When CdI$_{2}$-type PbCl$_{2}$ antiparallel bilayer on the sliding pathway from AbC AcB to AbC BaC (stacking written from the bottom layer up, anion sites capitalized) is calculated with LDA (remark: not checked against measurements), the lattice constant (fixed at the lone layer's) is 4.221 Å, the change in the electrostatic potential step (vacuum above minus below) is 226.4 mV, the switchable 2D polarization (half the magnitude of the change in the vertical dipole per area) is 1.002 pC/m, the sliding barrier is 28.94 meV per unit cell, the sliding barrier per area is 1.876 meV/Å² and the peak interlayer shear stress is 411 MPa. When an N atom (in C8H26HfN4; bonded to 2 C and Hf; one of 2 alike) of reacted Hf(NMe2)4 (turned into C8H26HfN4 (with H2 from the slab, on O)) on hydroxylated β-Ga$_{2}$O$_{3}$(010) surface with 5.8 terminal and 5.8 bridging OH groups per nm² (surface coverage 0.73 nm⁻²) is calculated with HSE06 ΔSCF on r²SCAN+rVV10 geometries (remark: its lab check passed, but had no case like this; other products may be lower), the core-level N 1s binding energy (from the vacuum level of the adsorbate-free surface, calibrated to one measured line) is 402.92 eV. When gaseous TiCl3(Me-amd)⁺ (doublet, cation of: trichloro(N,N'-dimethylacetamidinato)titanium) is calculated with ωB97X-D3(BJ), the zero-point energy is 3.691 eV. We ran HSE06 on the vacancy–vacancy complex (V$_{O}$–V$_{Hf}$) in monoclinic hafnium oxide (O site surrounded by 3 Hf atoms averaging 2.08 Å away, m$_{tot}$(q = -1) = 1 μB, m$_{tot}$(q = -2) = 0 μB) (remark: one charge is never the lowest (negative U); the carrier changes its orbital on the way; the host also self-traps holes; such barriers missed their lab check, and real ones can be far lower) and found that its Marcus capture barrier (hole capture at charge -2) is 0.00 eV. We ran harmonic transition-state theory on RPBE//rev-vdW-DF2 on the reaction Si2Cl6* → 2 SiCl3* on Ni-terminated δ-Ni2Si(100) (axes b < a < c) precovered with 1.9 PF3 per nm² (periodic surface cell of 1.05 square nanometres) (remark: close to its periodic image, so may depend on the cell's size; any barrier to entering the layer is left out; only an estimate, as no saddle converged) and found that its log10 of the reaction probability per collision from the gas (300 °C, if the layer doesn't block it) is -24.9. When an N vacancy with added H near the interface of h-BN on monolayer MoS2 (1.8 Å into the h-BN from interface 1) is calculated with HISS (remark: one site in one model; shallow levels aren't counted; includes a wider rearrangement of the stack; its depth differs with its charge), the stable charge with the Fermi level at the VBM of monolayer MoS2 is 2 e and the stable charge with the Fermi level at the CBM of monolayer MoS2 is 0.00 e. We ran TASK on MoPt2-type WPt$_{2}$ (remark: not checked against measurements) and found that its ballistic conductance per area (across the (001) plane) is 0.510 ×10¹⁵ S/m², its ballistic conductance per area (across the (100) plane) is 1.19 ×10¹⁵ S/m², its ballistic conductance per area (across the (010) plane) is 0.739 ×10¹⁵ S/m², its ballistic conductance per area (across the (110) plane) is 1.05 ×10¹⁵ S/m², its ballistic conductance per area (across the (101) plane) is 1.15 ×10¹⁵ S/m² and its ballistic conductance per area (across the (011) plane) is 0.700 ×10¹⁵ S/m². When In–O bond cleavage by HCl in the indium silicate cluster model In(OH)$_{2}$(H$_{2}$O)-OSi(OH)$_{3}$ in aqueous solution (3 extra explicit H2O, [etchant] = 1 M (pre-associated), not the lowest path found, metal first coordinates the incoming group) is calculated with LC-ωPBE-D3(BJ)/SMD//B3LYP-D4 (remark: this method missed its lab check; the metal has fewer neighbors than in many solids, so may react far more easily than its film; the metal may hold too few waters; ωB97M-V's barriers on metals are below measured ones; forms with a further bridge, which can be much lower, were left out), the Gibbs energy barrier at 25 °C (largest rise from the reactants or any minimum reached first) is 31.1 kJ/mol. We ran r²SCAN+rVV10 on a shorted capacitor of wurtzite Al0.67Sc0.33N (0001) on Mo(110) and under Ti-ended TiN(111) (8 cation planes thick, ordered alloy with zigzag chains of the rarer cation, bcc Mo and rock-salt TiN strained to fit the film, abrupt single-domain model, polarized away from the top interface, at the interface that the polarization points away from) (remark: not checked against measurements; the top electrode is strained by up to 5.6%) and found that its areal density of contacts from the film's Sc to the electrode's Ti is 14.5 per nm², its shortest length of contacts from the film's Sc to the electrode's Ti is 2.69 Å and its mean length of contacts from the film's Sc to the electrode's Ti is 3.17 Å. When a surface Al atom (bonded to H and 3 N; 0.1 Å above the adsorbate-free surface's top heavy atom) beside reacted SiH3(NiPr2) (split into C6H16NSi (on Al and N) and H (on Al)) on bare AlN(10-10) (coverage 1.08 per nm²) is calculated with r²SCAN on r²SCAN+rVV10 geometries (remark: other products may be lower), the Bader charge of Al (ground state) is 2.36 e and the Bader charge of Al (with the core hole, counting its charge) is 2.54 e. When a Zn atom (bonded to 5 O at 1.94 to 2.20 Å) in In-Ga-Zn oxide (amorphous, 4:1:1 metal atomic ratio) (pristine structure from quench run 5) is calculated with LAK on r²SCAN geometries (remark: such values missed their lab check; a learned potential made the glass), the quadrupole coupling C_Q of ⁶⁷Zn is 18.2 MHz. We ran PBEsol on randomly distributed substitutional Ru on Al sites in Ru-Al compound Ru$_{2}$Al$_{3}$ (I4/mmm) (defect site fraction 12.0/100 overall, 20% on Al sites, spin-polarized with FM initial guess) (remark: a cell changed shape, which a film might not allow) and found that its shortest distance from Al to the nearest Al is 2.59 Å, its shortest distance from Al to the nearest Ru is 2.44 Å and its shortest distance from Ru to the nearest Ru is 2.40 Å. When an Ir adatom on Pd(100) is calculated with transition-state theory on PBEsol (remark: the same calculation in r2SCAN+rVV10 missed its lab check on barriers), the rate per path of hopping in the easiest direction (25 °C) is 1.7e-11 s⁻¹, the rate per path of hopping in the easiest direction (100 °C) is 7.7e-07 s⁻¹, the rate per path of hopping in the easiest direction (250 °C) is 0.16 s⁻¹ and the rate per path of hopping in the easiest direction (400 °C) is 140 s⁻¹. We ran r²SCAN with a full core hole on an O atom (neighbours Ga at 1.79 Å (which has 4 O), Zn at 2.01 Å (5 O), In at 2.06 Å (5 O)) in amorphous In-Ga-Zn oxide (In:Ga:Zn = 3:2:1) (defect-free, quenched sample 6, 1 eV broadening, energy scale calibrated to ZnO's measured peak) (remark: such values missed their lab check; a learned potential made the glass) and found that its onset of the O K-edge absorption (where the cross-section reaches 0.25 Mb) is 531.94 eV, its centroid of the O K-edge absorption (over 528 to 548 eV) is 538.62 eV, its peak energy of the O K-edge absorption (1st of 4 peaks) is 534.1 eV, its peak energy of the O K-edge absorption (2nd of 4 peaks) is 537.1 eV, its peak energy of the O K-edge absorption (3rd of 4 peaks) is 540.2 eV and its peak energy of the O K-edge absorption (4th of 4 peaks) is 546.1 eV. When Be on Si's site next to P on C's site in 4H-SiC (P63mc) (4H polytype, charge -1, on the Si site with 4 C at 1.89 to 1.90 Å and the C site with 4 Si at 1.89 Å, atom: Be with 3 C at 1.85 to 1.86 Å and 1 P at 2.05 Å, part of the defect) is calculated with r²SCAN ΔSCF (remark: such values missed their lab check, which had only other elements; functionals differ on Be's initial-state shifts), the initial-state part of the Be 1s shift (relative to Be on Si's site at charge -2) is 0.25 eV and the final-state (screening) part of the Be 1s shift (relative to Be on Si's site at charge -2) is -0.06 eV. When hydrolysis of the Si–O bond in the SiGe cluster model SiH(GeH$_{3}$)$_{2}$-OH by H2O in aqueous solution (neat H₂O, associative path, 3 added explicit H₂O) is calculated with LC-ωPBE-D3(BJ)/SMD//B3LYP-D4 (remark: this method missed its lab check), the Gibbs energy of the reactant complex relative to the separated reactants (25 °C) is 11.0 kJ/mol, the Gibbs energy of the intermediate relative to the separated reactants (adduct, 25 °C) is 96.3 kJ/mol and the Gibbs energy of the product complex relative to the separated reactants (25 °C) is 10.4 kJ/mol. We ran HSE06 on a Li-on-Mg substitution in magnesium oxide (MgO) (Fm$\bar{3}$m) (spin-polarized, total moment 1 μB at charge state 0 and 0 μB at charge state -1) (remark: from an extrapolated curve; such values missed their lab check) and found that its relaxation energy (charge 0, from the geometry of charge -1) is 0.82 eV and its Huang Rhys factor (charge 0, from the geometry of charge -1) is 13. We ran PBEsol on the band of the C-H stretch of CH bonded to two C and Mo (the lower in wavenumber of 2 such; one mode per cell) at the reacting site after the step aniline → NHPh* + H* (aniline dissociates at a bond to H) on bare Mo(110) surface (slab model with a cell area of 1.1 nm²) (remark: such values missed their lab check in r2SCAN+rVV10; the product may have lower forms) and found that its harmonic wavenumber is 2926 cm-1. When a V_S–NH complex near the a-SiO$_{2}$/monolayer MoS$_{2}$ interface (d = 1.5 Å from interface 1 into ML MoS$_{2}$) is calculated with HSE06+D3(BJ) (remark: one site in one model), the net spin moment (charge state 0) is 0.00 μB. When Cd$_{i}$ migration in trinickel silicide (Ni$_{3}$Si) (Pm$\bar{3}$m) is calculated with r2SCAN, the Bader charge of Cd (at the transition state) is -0.10 e, the magnetic moment of Cd (at the transition state) is 0 μB, the relaxation volume (at the transition state) is 31.4 Å³, the shortest Cd-Ni distance (at the transition state) is 2.25 Å and the shortest Cd-Si distance (at the transition state) is 2.36 Å. We ran r2SCAN on the Ni-B pair (Ni on Cu's site and interstitial B) in Cu (Fm-3m) (108-site supercell, 4.03 Å apart, sharing 1 host neighbour, B beside 6 Cu) (remark: not checked against measurements; the lone B has another site of nearly the same energy; may not be converged with the k-mesh) and found that its binding energy (positive if they attract) is -0.001 eV. When an O atom (neighbours Ga at 1.90 Å (which has 5 O), Ga at 1.95 Å (6 O), Zn at 1.97 Å (4 O); 2.69 Å from the defect) at interstitial H (charge -1; as H on metal; nearest metals Ga at 1.5 Å, Zn at 2.0 Å, Ga at 3.0 Å, Ga at 3.3 Å and Ga at 3.3 Å) in amorphous ternary oxide containing gallium and zinc in a mole ratio of 5 to 1 is calculated with r²SCAN ΔSCF (remark: not checked against measurements; a learned potential made the glass; usually not the lowest form at this charge; includes a lasting rearrangement of the glass; without the cell's charged background, about 0.2 eV higher per unit of positive charge), the core-level O 1s binding-energy shift (relative to its element's mean in the defect-free film) is -1.31 eV. We ran r2SCAN on an O atom (bonded to 1 In and 2 Ga; 2.69 Å from the defect) at an O vacancy with one H 3.2 Å away (charge -1; as H on metal; the missing O was bonded to 3 In and 1 Ga; the metals nearest to the vacant site are Ga at 1.7 Å, In at 1.8 Å, In at 2.5 Å, Ga at 3.6 Å and Ga at 3.7 Å) in amorphous ternary oxide containing indium and gallium in a mole ratio of 1 to 1 (remark: not checked against measurements; a learned potential made the glass; metals trap two of the electrons, and in HSE06 such forms are almost never as stable as charge +1; without the cell's charged background, about 0.2 eV higher per unit of positive charge; with the core hole its sign may differ) and found that its initial-state O 1s binding-energy shift (relative to its element's mean in the defect-free film) is 0.26 eV and its initial-state O 1s binding-energy shift (relative to the same atom without the defect) is 0.26 eV. When an In atom (bonded to 5 O; 3.08 Å from the defect) at interstitial H (charge -1; as a hydroxyl; nearest metals In at 2.5 Å, Ga at 2.7 Å, In at 2.8 Å, In at 2.8 Å and In at 3.1 Å) in amorphous ternary oxide containing indium and gallium in a mole ratio of 3 to 1 is calculated with r2SCAN (remark: such values missed their lab check, which had only other elements; a learned potential made the glass; metals trap two of the electrons, and in HSE06 such forms are almost never as stable as charge +1; the sign means little, as η is near 1), the quadrupole coupling C_Q of ¹¹⁵In is 169 MHz and the field-gradient asymmetry η is 0.99. When the band of the rock of CH3 bonded to N (the 2nd highest in wavenumber of 3 such; one mode per cell) at the reacting site before the step NMe2* + H* → HNMe2 (earlier: HNMe2 dissociates at a bond to H) on bare Ir(111) surface (slab model with a cell area of 1.0 nm²) is calculated with PBEsol (remark: not checked against measurements), the infrared intensity (per cell, field normal to the surface) is 0.0 km/mol. When interstitial O (4.0 Å into the electrode from the electrode's outer plane; nearest its centre are O at 0.0 Å, Al at 1.8 Å and Ti at 2.0 Å) in a stack of amorphous HfO$_{2}$ film with Ti$_{3}$AlC(001) top and bottom electrodes is calculated with PBEsol on r²SCAN geometries (remark: atoms' shifts narrowly missed their lab check; one small model of the interface; the stack's own moments are left out), the initial-state Al 2p binding-energy shift caused by the defect (one atom 1.8 Å from the defect's centre) is 0.39 eV, the initial-state Ti 2p binding-energy shift caused by the defect (mean over 2 atoms 2.0 Å from the defect's centre) is 0.17 eV, the initial-state Ti 2p binding-energy shift caused by the defect (mean over 2 atoms 2.1 Å from the defect's centre) is 0.17 eV, the initial-state Al 2p binding-energy shift caused by the defect (one atom 2.7 Å from the defect's centre) is -0.02 eV, the initial-state C 1s binding-energy shift caused by the defect (mean over 4 atoms 3.0 Å from the defect's centre) is 0.03 eV and the initial-state Ti 2p binding-energy shift caused by the defect (mean over 2 atoms 3.5 Å from the defect's centre) is -0.04 eV. We ran r²SCAN-D4/SMD//B3LYP-D4 on aqueous-phase scission of the scandium–oxygen bond in Sc(OH)$_{2}$(H$_{2}$O)-OSc(OH)$_{2}$(H$_{2}$O) (a molecular model for Sc$_{2}$O$_{3}$) by the HF$_{2}$⁻ ion (3 additional explicit waters, etchant concentration 1 mol/L, via initial coordination of the entering group to the metal) (remark: this method missed its lab check; the change with temperature is unreliable; the metal has fewer neighbors than in many solids, so may react far more easily than its film; the metal may hold too few waters; ωB97M-V's barriers on metals are below measured ones; forms with a further bridge, which can be much lower, were left out) and found that its log10 of the Eyring rate per bond in s⁻¹ (80 °C, 1 mol/L of etchant) is 5.2. We ran rev-vdW-DF2 on the dissociation of adsorbed COOH into adsorbed CO$_{2}$ and H on the Hf/N-terminated HfN(100) surface (remark: this method missed its lab check) and found that its activation barrier from the adsorbed reactant is 1.09 eV. We ran r2SCAN on a Ga atom (bonded to 4 O; 3.47 Å from the defect) at an O vacancy holding one H (charge -1; as H on metal; the missing O was bonded to 3 Ga; nearest metals Ga at 1.4 Å, Ga at 1.9 Å, Ga at 2.0 Å, Ga at 3.2 Å and Ga at 3.5 Å) in amorphous ternary oxide containing indium and gallium in a mole ratio of 1 to 5 (remark: such values missed their lab check; a learned potential made the glass; metals trap two of the electrons, and in HSE06 such forms are almost never as stable as charge +1) and found that its quadrupole coupling C_Q of ⁷¹Ga is -19.1 MHz and its field-gradient asymmetry η is 0.74. We ran G0W0@ωB97X-D3(BJ)//ωB97X-D3(BJ) on gaseous SiF2(OtBu) (name: (tert-butoxo)difluorosilicon) (remark: not checked against measurements) and found that its binding energy of occupied level 19 (counted from the highest, with levels of like energy grouped) is 17.1 eV, its binding energy of occupied level 20 (counted from the highest, with levels of like energy grouped) is 17.5 eV, its binding energy of occupied level 21 (counted from the highest, with levels of like energy grouped) is 18.7 eV, its binding energy of occupied level 22 (counted from the highest, with levels of like energy grouped) is 20.1 eV, its binding energy of occupied level 23 (counted from the highest, with levels of like energy grouped) is 23.0 eV and its binding energy of occupied level 24 (counted from the highest, with levels of like energy grouped) is 25.7 eV. When ferroelectric orthorhombic (Pca2_1) Hf$_{0.5}$Zr$_{0.5}$O$_{2}$(001) sandwiched between RuAl(110) electrodes under short-circuit conditions (8 cation planes thick, ordered alloy, CsCl-type RuAl strained to fit the film, abrupt single-domain model, polarization counted from cubic fluorite, with 1/2 F added for each outermost cation at its top interface, polarized away from the top interface, planes counted from the interface that the polarization points away from) is calculated with r²SCAN+rVV10 (remark: not checked against measurements), the density of states at the Fermi level in cation plane 1 is 0.033 per eV per cation, the density of states at the Fermi level in cation plane 2 is 0.0021 per eV per cation, the density of states at the Fermi level in cation plane 3 is 0.00012 per eV per cation, the density of states at the Fermi level in cation plane 4 is 1.1e-05 per eV per cation, the density of states at the Fermi level in cation plane 5 is 3.2e-05 per eV per cation and the density of states at the Fermi level in cation plane 6 is 0.00038 per eV per cation. We ran ωB97M-V/SMD//B3LYP-D4 on the first transition state in the aqueous cleavage of the Si-O bond of SiF3-OAl(OH)3⁻ (a cluster model of a silicate of Al) by HF2⁻ (3 further explicit waters, etchant at 1 mol/L, associative path; at this point: Si-F forms) (remark: continuum solvation is poor at so high a charge) and found that its Si-O Wiberg bond order (bond to the leaving group) is 0.87, its intrinsic atomic orbital charge on the central Si is 2.08 e, its intrinsic atomic orbital charge on the leaving O is -1.06 e and its Si-F Wiberg bond order (forming bond) is 0.13.